Simulation summary

| Compound | Space group | Case | Functional | Remark | Result |
|---|---|---|---|---|---|
| GeAsSe | Pnna | Sb on Se's site | DD-RSH-CAM | this method missed its lab check on levels | 0–0 transition energy for hole capture starting from charge state -1 1.48 eV; Franck–Condon relaxation energy on hole trapping by the -1 charge state 0.14 eV; average phonon energy for hole capture in charge state -1 24 meV; lower-bound estimate of the Huang–Rhys parameter S for hole trapping in charge state -1 5.9; classical nonradiative hole-trapping barrier (defect charge -1 before capture) 3.09 eV; emission peak energy for radiative hole capture in charge state -1 1.33 eV |
| a-InGaZnO4 cooled at a rate of 270 × 10¹² K/s | - | In atom (neighbours O at 2.02, 2.04, 2.24, 2.26 and 2.37 Å; nearest metal Ga at 2.91 Å; 2.26 Å from the defect) at an O vacancy (charge +1; the missing O was bonded to 2 In and 2 Zn; nearest metals Zn at 1.9 Å, In at 2.2 Å, In at 2.3 Å, Zn at 2.5 Å and Zn at 3.2 Å) | LAK on r²SCAN geometries | not checked against measurements; a learned potential made the glass; the isotropic part lacks core polarization; this form is never the stable one in HSE06 | ¹¹⁵In Fermi contact hyperfine coupling 214 MHz; principal ¹¹⁵In hyperfine coupling constant of least magnitude 196 MHz; principal hyperfine parameter A_ii of ¹¹⁵In (second largest in magnitude) 199 MHz; principal value of A(¹¹⁵In) with the largest magnitude 248 MHz |
| gaseous SnH(NH2)2 | - | name: diamidohydridotin | ωB97M-V//ωB97X-D3(BJ) | - | ΔE_relax (cation, neutral geometry → cation geometry) -1.00 eV; anion energy change on optimisation from the neutral molecule's geometry -0.71 eV |
| tantalum(III) nitride | P-6m2, No. 187 | tantalum vacancy (Va_Ta) diffusion, self-diffusion, rich limits set by the pure elements or spontaneous vacancies, ignoring other compounds | PBEsol on r²SCAN geometries | the same calculation in r2SCAN missed its lab check; diffusion in real samples may be far faster | activation energy of diffusion with equilibrium vacancies, Ta-rich 7.54 eV; activation energy of diffusion with equilibrium vacancies, N-rich 4.87 eV |